[HSE06 + Boltzmann transport with a constant mean free path] ScAgGe (P-62m, no. 189), r2SCAN lattice parameters and atomic positions (remark: not checked against measurements): transverse orbital magnetoresistance ratio averaged over three axes for field times mean free path of 100 T nm = 3.2 %, transverse orbital magnetoresistance ratio averaged over three axes for field times mean free path of 1000 T nm = 140 %, ordinary (orbital) longitudinal magnetoresistance averaged over three axes at a field–mean-free-path product of 100 T nm = 1.3 %, ordinary (orbital) longitudinal magnetoresistance averaged over three axes at a field–mean-free-path product of 1000 T nm = 25 %
[PBEsol + Boltzmann transport with a constant mean free path] Pt2Ga3 (P-3m1, no. 164), r2SCAN lattice parameters and atomic positions (remark: not checked against measurements): transverse orbital magnetoresistance ratio averaged over three axes for field times mean free path of 100 T nm = 1.5 %, transverse orbital magnetoresistance ratio averaged over three axes for field times mean free path of 1000 T nm = 34 %, ordinary (orbital) longitudinal magnetoresistance averaged over three axes at a field–mean-free-path product of 100 T nm = 0.81 %, ordinary (orbital) longitudinal magnetoresistance averaged over three axes at a field–mean-free-path product of 1000 T nm = 16 %